Relaxed structures from a DFT study of these cases:
- a bilayer of GaSe-type In2SSe (Se-In-In-S from the bottom) on GaSe-type In2SSe (S-In-In-Se from the bottom) in AbbA BccB stacking; sites lettered from the bottom, anions in capitals
- a bilayer of GaSe-type In2SSe (Se-In-In-S from the bottom) on GaSe-type In2SSe (S-In-In-Se from the bottom) midway between AbbA BccB and AbbA CaaC stacking; sites lettered from the bottom, anions in capitals
- a bilayer of GaSe-type In2SSe (Se-In-In-S from the bottom) on GaSe-type In2SSe (S-In-In-Se from the bottom) in AbbA AbbA stacking; sites lettered from the bottom, anions in capitals
- a bilayer of GaSe-type In2SSe (Se-In-In-S from the bottom) on GaSe-type In2SSe (S-In-In-Se from the bottom) sliding from AbbA BccB to AbbA CaaC stacking; sites lettered from the bottom, anions in capitals
- a bilayer of GaSe-type In2SSe (Se-In-In-S from the bottom) on GaSe-type In2SSe (S-In-In-Se from the bottom) with its upper layer shifted 1/6 of the cell's long diagonal from AbbA AbbA stacking; sites lettered from the bottom, anions in capitals
- a bilayer of GaSe-type In2SSe (Se-In-In-S from the bottom) on GaSe-type In2SSe (S-In-In-Se from the bottom) with its upper layer shifted 5/12 of the cell's long diagonal from AbbA AbbA stacking; sites lettered from the bottom, anions in capitals

They can include metastable forms, forms that only their symmetry keeps from distorting, and reference structures, such as a clean host or a free molecule. Many lattices were held, and may come from another functional.

A free-standing sheet (4 In, 2 S and 2 Se atoms), relaxed in r2SCAN+rVV10:
8
Lattice="3.4033 -1.9649 0 3.4033 1.9649 0 0 0 28" pbc="T T F"
S 0 0 6.816
In 2.269 0 7.956
In 2.269 0 10.746
Se 0 0 12.069
Se 0 0 15.931
In 2.269 0 17.254
In 2.269 0 20.044
S 0 0 21.184

A free-standing sheet (4 In, 2 S and 2 Se atoms), relaxed in r2SCAN+rVV10 with the layers' lateral shift held:
8
Lattice="3.4033 -1.9649 0 3.4033 1.9649 0 0 0 28" pbc="T T F"
S 0.022 0 6.969
In 2.291 0 8.109
In 2.249 0 10.899
Se 6.782 0 12.222
Se 1.157 0 15.778
In 3.421 0 17.1
In 3.383 0 19.891
S 1.115 0 21.031

A free-standing sheet (4 In, 2 S and 2 Se atoms), relaxed in r2SCAN+rVV10:
8
Lattice="3.4033 -1.9649 0 3.4033 1.9649 0 0 0 28" pbc="T T F"
S 0 0 7.167
In 2.269 0 8.308
In 2.269 0 11.098
Se 0 0 12.42
Se 2.269 0 15.581
In 4.538 0 16.902
In 4.538 0 19.692
S 2.269 0 20.833

A free-standing sheet (4 In, 2 S and 2 Se atoms), relaxed in r2SCAN+rVV10 with the layers' lateral shift held:
8
Lattice="3.4033 -1.9649 0 3.4033 1.9649 0 0 0 28" pbc="T T F"
S 6.795 0 7.136
In 2.257 0 8.277
In 2.281 0 11.067
Se 0.012 0 12.388
Se 2.827 0 15.612
In 5.099 0 16.933
In 5.112 0 19.723
S 2.843 0 20.864

A free-standing sheet (4 In, 2 S and 2 Se atoms), relaxed in r2SCAN+rVV10 with the layers' lateral shift held:
8
Lattice="3.4033 -1.9649 0 3.4033 1.9649 0 0 0 28" pbc="T T F"
S 6.803 0 7.106
In 2.265 0 8.247
In 2.274 0 11.037
Se 0.002 0 12.359
Se 3.406 0 15.641
In 5.677 0 16.963
In 5.668 0 19.753
S 3.4 0 20.894

A free-standing sheet (2 In, 1 S and 1 Se atoms), relaxed in r2SCAN+rVV10:
4
Lattice="3.4033 -1.9649 0 3.4033 1.9649 0 0 0 28" pbc="T T F"
S 0 0 11.374
In 2.269 0 12.515
In 2.269 0 15.305
Se 0 0 16.626

A free-standing sheet (2 In, 1 S and 1 Se atoms), relaxed in r2SCAN+rVV10:
4
Lattice="3.4271 -1.9649 0 3.4271 1.9649 0 0 0 20" pbc="T T F"
S 0.004 0 7.382
In 2.283 0 8.514
In 2.281 0 11.305
Se 0.002 0 12.618

A free-standing sheet (4 In, 2 S and 2 Se atoms), relaxed in rev-vdW-DF2:
8
Lattice="3.4269 -1.9785 0 3.4269 1.9785 0 0 0 28" pbc="T T F"
S 0 0 6.824
In 2.285 0 7.979
In 2.285 0 10.782
Se 0 0 12.126
Se 0 0 15.874
In 2.285 0 17.218
In 2.285 0 20.021
S 0 0 21.176

A free-standing sheet (4 In, 2 S and 2 Se atoms), relaxed in rev-vdW-DF2 with the layers' lateral shift held:
8
Lattice="3.4269 -1.9785 0 3.4269 1.9785 0 0 0 28" pbc="T T F"
S 0.026 0 6.97
In 2.311 0 8.125
In 2.261 0 10.93
Se 6.825 0 12.274
Se 1.169 0 15.726
In 3.447 0 17.07
In 3.404 0 19.875
S 1.119 0 21.03

A free-standing sheet (4 In, 2 S and 2 Se atoms), relaxed in rev-vdW-DF2:
8
Lattice="3.4269 -1.9785 0 3.4269 1.9785 0 0 0 28" pbc="T T F"
S 0 0 7.177
In 2.285 0 8.331
In 2.285 0 11.136
Se 0 0 12.48
Se 2.285 0 15.521
In 4.569 0 16.863
In 4.569 0 19.668
S 2.285 0 20.823

A free-standing sheet (4 In, 2 S and 2 Se atoms), relaxed in rev-vdW-DF2 with the layers' lateral shift held:
8
Lattice="3.4269 -1.9785 0 3.4269 1.9785 0 0 0 28" pbc="T T F"
S 6.839 0 7.14
In 2.27 0 8.295
In 2.299 0 11.1
Se 0.015 0 12.444
Se 2.845 0 15.557
In 5.134 0 16.9
In 5.148 0 19.705
S 2.864 0 20.86

A free-standing sheet (4 In, 2 S and 2 Se atoms), relaxed in rev-vdW-DF2 with the layers' lateral shift held:
8
Lattice="3.4269 -1.9785 0 3.4269 1.9785 0 0 0 28" pbc="T T F"
S 6.849 0 7.11
In 2.28 0 8.265
In 2.29 0 11.07
Se 0.003 0 12.414
Se 3.43 0 15.586
In 5.717 0 16.93
In 5.707 0 19.735
S 3.423 0 20.89

A free-standing sheet (2 In, 1 S and 1 Se atoms), relaxed in rev-vdW-DF2:
4
Lattice="3.4269 -1.9785 0 3.4269 1.9785 0 0 0 28" pbc="T T F"
S 0 0 11.35
In 2.285 0 12.506
In 2.285 0 15.309
Se 0 0 16.65

A free-standing sheet (2 In, 1 S and 1 Se atoms), relaxed in rev-vdW-DF2:
4
Lattice="3.4509 -1.9785 0 3.4509 1.9785 0 0 0 20" pbc="T T F"
S 0.003 0 7.358
In 2.299 0 8.505
In 2.297 0 11.309
Se 0.002 0 12.642

A free-standing sheet (4 In, 2 S and 2 Se atoms), relaxed in optB86b-vdW:
8
Lattice="3.4162 -1.9723 0 3.4162 1.9723 0 0 0 28" pbc="T T F"
S 0 0 6.819
In 2.277 0 7.98
In 2.277 0 10.778
Se 0 0 12.127
Se 0 0 15.873
In 2.277 0 17.222
In 2.277 0 20.02
S 0 0 21.181

A free-standing sheet (4 In, 2 S and 2 Se atoms), relaxed in optB86b-vdW with the layers' lateral shift held:
8
Lattice="3.4162 -1.9723 0 3.4162 1.9723 0 0 0 28" pbc="T T F"
S 0.027 0 6.967
In 2.305 0 8.128
In 2.253 0 10.927
Se 6.803 0 12.276
Se 1.166 0 15.724
In 3.438 0 17.073
In 3.392 0 19.872
S 1.114 0 21.033

A free-standing sheet (4 In, 2 S and 2 Se atoms), relaxed in optB86b-vdW:
8
Lattice="3.4162 -1.9723 0 3.4162 1.9723 0 0 0 28" pbc="T T F"
S 0 0 7.171
In 2.277 0 8.331
In 2.277 0 11.13
Se 0 0 12.479
Se 2.277 0 15.522
In 4.555 0 16.869
In 4.555 0 19.668
S 2.277 0 20.829

A free-standing sheet (4 In, 2 S and 2 Se atoms), relaxed in optB86b-vdW with the layers' lateral shift held:
8
Lattice="3.4162 -1.9723 0 3.4162 1.9723 0 0 0 28" pbc="T T F"
S 6.818 0 7.133
In 2.263 0 8.293
In 2.292 0 11.092
Se 0.015 0 12.441
Se 2.836 0 15.559
In 5.118 0 16.907
In 5.133 0 19.707
S 2.855 0 20.867

A free-standing sheet (4 In, 2 S and 2 Se atoms), relaxed in optB86b-vdW with the layers' lateral shift held:
8
Lattice="3.4162 -1.9723 0 3.4162 1.9723 0 0 0 28" pbc="T T F"
S 6.828 0 7.107
In 2.273 0 8.267
In 2.283 0 11.066
Se 0.003 0 12.415
Se 3.419 0 15.585
In 5.699 0 16.934
In 5.689 0 19.733
S 3.412 0 20.893

A free-standing sheet (2 In, 1 S and 1 Se atoms), relaxed in optB86b-vdW:
4
Lattice="3.4162 -1.9723 0 3.4162 1.9723 0 0 0 28" pbc="T T F"
S 0 0 11.348
In 2.277 0 12.509
In 2.277 0 15.306
Se 0 0 16.652

A free-standing sheet (2 In, 1 S and 1 Se atoms), relaxed in optB86b-vdW:
4
Lattice="3.4401 -1.9723 0 3.4401 1.9723 0 0 0 20" pbc="T T F"
S 0.004 0 7.355
In 2.292 0 8.508
In 2.289 0 11.307
Se 0.002 0 12.645

A free-standing sheet (4 In, 2 S and 2 Se atoms), relaxed in LDA:
8
Lattice="3.3578 -1.9386 0 3.3578 1.9386 0 0 0 28" pbc="T T F"
S 0 0 6.946
In 2.239 0 8.09
In 2.239 0 10.834
Se 0 0 12.162
Se 0 0 15.838
In 2.239 0 17.166
In 2.239 0 19.91
S 0 0 21.054

A free-standing sheet (4 In, 2 S and 2 Se atoms), relaxed in LDA with the layers' lateral shift held:
8
Lattice="3.3578 -1.9386 0 3.3578 1.9386 0 0 0 28" pbc="T T F"
S 0.018 0 7.099
In 2.257 0 8.243
In 2.222 0 10.987
Se 6.696 0 12.315
Se 1.137 0 15.685
In 3.371 0 17.013
In 3.343 0 19.757
S 1.104 0 20.901

A free-standing sheet (4 In, 2 S and 2 Se atoms), relaxed in LDA:
8
Lattice="3.3578 -1.9386 0 3.3578 1.9386 0 0 0 28" pbc="T T F"
S 0 0 7.333
In 2.239 0 8.477
In 2.239 0 11.222
Se 0 0 12.55
Se 2.239 0 15.451
In 4.477 0 16.778
In 4.477 0 19.523
S 2.239 0 20.667

A free-standing sheet (4 In, 2 S and 2 Se atoms), relaxed in LDA with the layers' lateral shift held:
8
Lattice="3.3578 -1.9386 0 3.3578 1.9386 0 0 0 28" pbc="T T F"
S 6.703 0 7.288
In 2.226 0 8.432
In 2.251 0 11.176
Se 0.012 0 12.505
Se 2.791 0 15.496
In 5.033 0 16.824
In 5.042 0 19.568
S 2.804 0 20.712

A free-standing sheet (4 In, 2 S and 2 Se atoms), relaxed in LDA with the layers' lateral shift held:
8
Lattice="3.3578 -1.9386 0 3.3578 1.9386 0 0 0 28" pbc="T T F"
S 6.711 0 7.262
In 2.234 0 8.406
In 2.245 0 11.15
Se 0.004 0 12.478
Se 3.361 0 15.522
In 5.602 0 16.85
In 5.591 0 19.594
S 3.353 0 20.738

A free-standing sheet (2 In, 1 S and 1 Se atoms), relaxed in LDA:
4
Lattice="3.3578 -1.9386 0 3.3578 1.9386 0 0 0 28" pbc="T T F"
S 0 0 11.395
In 2.239 0 12.539
In 2.239 0 15.282
Se 0 0 16.605

A free-standing sheet (2 In, 1 S and 1 Se atoms), relaxed in LDA:
4
Lattice="3.3813 -1.9386 0 3.3813 1.9386 0 0 0 20" pbc="T T F"
S 0.003 0 7.403
In 2.252 0 8.539
In 2.25 0 11.282
Se 0.002 0 12.597

A free-standing sheet (4 In, 2 S and 2 Se atoms), relaxed in r2SCAN+rVV10 with the layers' lateral shift held:
8
Lattice="3.4033 -1.9649 0 3.4033 1.9649 0 0 0 28" pbc="T T F"
S 3.401 1.943 7.049
In 2.266 -0.023 8.19
In 2.272 0.02 10.98
Se 3.405 -1.94 12.302
Se 3.405 0.466 15.698
In 5.675 0.471 17.02
In 5.67 0.514 19.81
S 3.401 0.513 20.951
